Calculated properties

According to scalar-relativistic MP2, a free pair of neutral aluminum and molybdenum atoms (lowest-lying state found, measured from the free-atom dissociation limit) (remark: not checked against measurements; less sure, as one determinant describes the pair poorly) has an energy relative to the separated atoms at R = 0.9 Å of 156.8 eV. According to scalar-relativistic LDA, a free pair of neutral phosphorus and tantalum atoms (lowest-lying state found, measured from the free-atom dissociation limit) (remark: not checked against measurements; lacks spin-orbit coupling, which matters here) has an energy relative to the separated atoms at R = 1.5 Å of 8.273 eV, an energy relative to the separated atoms at R = 1.6 Å of 2.472 eV, an energy relative to the separated atoms at R = 1.8 Å of -3.667 eV and an energy relative to the separated atoms at R = 2 Å of -5.703 eV. At the scalar-relativistic LDA level, a free pair of neutral boron and krypton atoms (lowest-lying state found, measured from the free-atom dissociation limit) (remark: not checked against measurements) shows an energy relative to the separated atoms at R = 1.5 Å of 4.836 eV, an energy relative to the separated atoms at R = 1.6 Å of 3.195 eV, an energy relative to the separated atoms at R = 1.8 Å of 1.380 eV, an energy relative to the separated atoms at R = 2 Å of 0.524 eV, an energy relative to the separated atoms at R = 2.2 Å of 0.108 eV and an energy relative to the separated atoms at R = 2.4 Å of -0.082 eV. At the scalar-relativistic ωB97M-V level, a free pair of neutral selenium and tantalum atoms (lowest-lying state found, measured from the free-atom dissociation limit) (remark: not checked against measurements; lacks spin-orbit coupling, which matters here) shows an energy relative to the separated atoms at R = 1.6 Å of 10.03 eV, an energy relative to the separated atoms at R = 1.8 Å of 0.326 eV and an energy relative to the separated atoms at R = 2 Å of -3.477 eV. According to scalar-relativistic r2SCAN, an isolated pair of neutral In and Ba atoms (lowest electronic state found, relative to the separate atoms) (remark: not checked against measurements) has an energy relative to the separated atoms at R = 0.35 Å of 9809.0 eV, an energy relative to the separated atoms at R = 0.4 Å of 6862.5 eV, an energy relative to the separated atoms at R = 0.45 Å of 4935.4 eV, an energy relative to the separated atoms at R = 0.5 Å of 3636.4 eV, an energy relative to the separated atoms at R = 0.6 Å of 2024.9 eV and an energy relative to the separated atoms at R = 0.7 Å of 1195.9 eV. At the scalar-relativistic LDA level, a free pair of neutral cadmium and gold atoms (lowest-lying state found, measured from the free-atom dissociation limit) (remark: not checked against measurements) shows an energy relative to the separated atoms at R = 1.5 Å of 34.54 eV, an energy relative to the separated atoms at R = 1.6 Å of 21.56 eV, an energy relative to the separated atoms at R = 1.8 Å of 7.486 eV, an energy relative to the separated atoms at R = 2 Å of 1.591 eV, an energy relative to the separated atoms at R = 2.2 Å of -0.698 eV and an energy relative to the separated atoms at R = 2.4 Å of -1.419 eV. At the scalar-relativistic CCSD(T) level, an isolated pair of neutral As and Re atoms (lowest electronic state found, relative to the separate atoms) (remark: not checked against measurements; lacks spin-orbit coupling, which matters here) shows an energy relative to the separated atoms at R = 1.6 Å of 10.35 eV, an energy relative to the separated atoms at R = 1.8 Å of 1.563 eV, an energy relative to the separated atoms at R = 2 Å of -1.533 eV and an energy relative to the separated atoms at R = 2.2 Å of -2.135 eV. At the scalar-relativistic MP2 level, a free pair of neutral phosphorus and mercury atoms (lowest-lying state found, measured from the free-atom dissociation limit) (remark: not checked against measurements) shows an energy relative to the separated atoms at R = 1.8 Å of 4.010 eV, an energy relative to the separated atoms at R = 2 Å of 1.640 eV, an energy relative to the separated atoms at R = 2.2 Å of 0.961 eV, an energy relative to the separated atoms at R = 2.4 Å of 0.468 eV and an energy relative to the separated atoms at R = 2.6 Å of 0.248 eV. At the scalar-relativistic LDA level, a free pair of neutral sulfur and platinum atoms (lowest-lying state found, measured from the free-atom dissociation limit) (remark: not checked against measurements; lacks spin-orbit coupling, which matters here) shows an energy relative to the separated atoms at R = 1.6 Å of -0.327 eV, an energy relative to the separated atoms at R = 1.8 Å of -4.838 eV and an energy relative to the separated atoms at R = 2 Å of -5.876 eV. According to scalar-relativistic Hartree-Fock, a free pair of neutral oxygen and copper atoms (lowest-lying state found, measured from the free-atom dissociation limit) (remark: not checked against measurements) has an energy relative to the separated atoms at R = 0.4 Å of 902.5 eV, an energy relative to the separated atoms at R = 0.45 Å of 625.1 eV, an energy relative to the separated atoms at R = 0.5 Å of 441.4 eV, an energy relative to the separated atoms at R = 0.6 Å of 234.4 eV, an energy relative to the separated atoms at R = 0.7 Å of 133.6 eV and an energy relative to the separated atoms at R = 0.8 Å of 79.51 eV. According to scalar-relativistic MP2, an isolated pair of neutral Fe and Hf atoms (lowest electronic state found, relative to the separate atoms) (remark: not checked against measurements; lacks spin-orbit coupling, which matters here; less sure, as one determinant describes the pair poorly; far from CCSD(T), as second order isn't enough) has an energy relative to the separated atoms at R = 1.2 Å of 32.99 eV, an energy relative to the separated atoms at R = 1.3 Å of 14.42 eV, an energy relative to the separated atoms at R = 1.5 Å of -3.032 eV and an energy relative to the separated atoms at R = 1.8 Å of -4.300 eV. According to scalar-relativistic ωB97M-V, an isolated pair of neutral Cs and Ta atoms (lowest electronic state found, relative to the separate atoms) (remark: not checked against measurements) has an energy relative to the separated atoms at R = 0.9 Å of 493.2 eV, an energy relative to the separated atoms at R = 1 Å of 318.0 eV and an energy relative to the separated atoms at R = 1.1 Å of 208.9 eV. At the scalar-relativistic LDA level, a free pair of neutral neon and tin atoms (lowest-lying state found, measured from the free-atom dissociation limit) (remark: not checked against measurements) shows an energy relative to the separated atoms at R = 1.1 Å of 53.75 eV, an energy relative to the separated atoms at R = 1.2 Å of 33.43 eV, an energy relative to the separated atoms at R = 1.3 Å of 20.89 eV, an energy relative to the separated atoms at R = 1.4 Å of 13.16 eV, an energy relative to the separated atoms at R = 1.5 Å of 8.344 eV and an energy relative to the separated atoms at R = 1.6 Å of 5.318 eV. At the scalar-relativistic MP2 level, a free pair of neutral gallium and platinum atoms (lowest-lying state found, measured from the free-atom dissociation limit) (remark: not checked against measurements) shows an energy relative to the separated atoms at R = 0.9 Å of 298.3 eV. According to scalar-relativistic Hartree-Fock, an isolated pair of neutral H and Hg atoms (lowest electronic state found, relative to the separate atoms) (remark: not checked against measurements) has an energy relative to the separated atoms at R = 0.07 Å of 8613.2 eV, an energy relative to the separated atoms at R = 0.1 Å of 4899.4 eV, an energy relative to the separated atoms at R = 0.125 Å of 3343.6 eV, an energy relative to the separated atoms at R = 0.15 Å of 2383.3 eV, an energy relative to the separated atoms at R = 0.2 Å of 1323.6 eV and an energy relative to the separated atoms at R = 0.25 Å of 813.2 eV. At the scalar-relativistic Hartree-Fock level, a free pair of neutral fluorine and sulfur atoms (lowest-lying state found, measured from the free-atom dissociation limit) (remark: not checked against measurements) shows an energy relative to the separated atoms at R = 0.1 Å of 10724.4 eV, an energy relative to the separated atoms at R = 0.125 Å of 7533.3 eV, an energy relative to the separated atoms at R = 0.15 Å of 5568.9 eV, an energy relative to the separated atoms at R = 0.2 Å of 3317.0 eV, an energy relative to the separated atoms at R = 0.25 Å of 2097.1 eV and an energy relative to the separated atoms at R = 0.3 Å of 1385.6 eV.